DFT results

compound, case, functional, remark, result
asymmetric 41.0° grain boundary (1 -11 7)/(3 -3 1) (Σ57) in fcc Ir, -, RPBE, not checked against measurements, grain boundary energy 1.64 J/m²
the asymmetric 68° grain boundary (-2 1 1 3)/(-2 1 1 -8) in hcp Ru, -, RPBE, not checked against measurements, grain boundary energy 1.94 J/m²
Σ3 (110) twist grain boundary in rock-salt TiN, -, GGA-PBEsol, not checked against measurements, grain boundary energy 2.748 J/m²
the asymmetric 38.8° grain boundary (-8 -11 10)/(16 -5 -2) (Σ95) in CsCl-type NiAl, -, r²SCAN, not checked against measurements, grain boundary energy 1.27 J/m²
asymmetric Σ3 (44-5)/(-2-27)[1-10] tilt grain boundary in CsCl-type RuAl, -, r²SCAN, not checked against measurements, grain boundary energy 0.919 J/m²; excess volume per area 0.19 Å
asymmetric 51.7° grain boundary (6 -8 5)/(2 0 -1) (Σ25) in fluorite NiSi2, -, RPBE, not checked against measurements, grain boundary energy 0.91 J/m²
Σ9 (221)[1-10] symmetric tilt grain boundary in fluorite CoSi2, -, RPBE, not checked against measurements; may include another fault beside the boundary; a lower structure may exist, grain boundary energy 0.798 J/m²
Σ9 (114)[1-10] symmetric tilt grain boundary in rock-salt TaC, -, r²SCAN, not checked against measurements, grain boundary energy 2.154 J/m²; excess volume per area 0.37 Å
non-symmetric 33° GB on (-7 7 -2)_1/(-5 5 -6)_2 in the θ phase of CuAl2, -, r²SCAN, not checked against measurements; may depend on the cell's size, grain boundary energy 0.52 J/m²
(30-31) twin interface in TaN (WC type), -, RPBE, not checked against measurements, grain boundary energy 2.079 J/m²
"Re (hcp) bicrystal with a (22-41) symmetric tilt boundary, rotation axis [1-100]", -, RPBE, the same calculation in r2SCAN missed its lab check; a lower structure may exist, grain boundary energy 1.583 J/m²
the asymmetric 88° grain boundary (9 2 -1)/(-4 3 -19) in C11b MoSi2, -, RPBE, not checked against measurements, grain boundary energy 2.01 J/m²
103° (1 3 -3)/(2 0 -3) asymmetric grain boundary in C54-TiSi2, in the a<b<c setting, RPBE, not checked against measurements, grain boundary energy 1.03 J/m²
Σ3 (111)[1-10] symmetric tilt grain boundary (coherent twin) in fcc Al, -, r²SCAN, this method missed its lab check, grain boundary energy 0.067 J/m²; excess volume per area 0.03 Å
Σ51 (1 1 10)[1-10] symmetric tilt grain boundary in bcc Nb, -, r²SCAN, this method missed its lab check, grain boundary energy 0.807 J/m²; excess volume per area 0.05 Å
the Σ3 (771)/(113)[1-10] asymmetric tilt grain boundary in fcc Ag, -, GGA-PBEsol, the same calculation in r2SCAN missed its lab check; sensitive to the k-points, grain boundary energy 0.288 J/m²
Σ9 (221)[1-10] symmetric tilt grain boundary in bcc Fe, -, r²SCAN, this method missed its lab check; r2SCAN probably overstates its magnetism, grain boundary energy 1.382 J/m²; excess volume per area 0.21 Å
Σ = 3 [1-10] (110)//(114) asymmetrical tilt boundary in NaCl-type TiC, -, GGA-PBEsol, not checked against measurements; may depend on the cell's size, grain boundary energy 1.778 J/m²
Σ = 17 [001](410) symmetrical tilt boundary in NaCl-type MgO, -, HSE, not checked against measurements, grain boundary energy 1.618 J/m²
the (201)[010] symmetric tilt grain boundary in β-Sn, -, RPBE, the same calculation in r2SCAN missed its lab check; a lower structure may exist; may depend on the cell's size; the boundary is a wide layer; sensitive to the k-points, grain boundary energy 0.145 J/m²
Σ25(430)[001] symmetric tilt GB in bcc Mo, -, GGA-PBEsol, the same calculation in r2SCAN missed its lab check, grain boundary energy 1.629 J/m²
[1-10] asymmetric tilt Σ3 (441)/(225) GB of Si (diamond structure), -, r²SCAN, not checked against measurements, grain boundary energy 0.460 J/m²; excess volume per area 0.05 Å
fcc rhodium bicrystal with a Σ3 [1-10] asymmetric tilt boundary joining (55-1) and (117) planes, -, RPBE, the same calculation in r2SCAN missed its lab check, grain boundary energy 0.925 J/m²
the Σ9 (111)/(-1-15)[1-10] asymmetric tilt grain boundary in CsCl-type RhAl, -, r²SCAN, not checked against measurements, grain boundary energy 1.756 J/m²; excess volume per area 0.47 Å